Simulation summary

PBE run on orthorhombic Ho₂SmFe₂Ga₇ (Amm2, orthorhombic) finished: ΔE_f = -0.45 eV/atom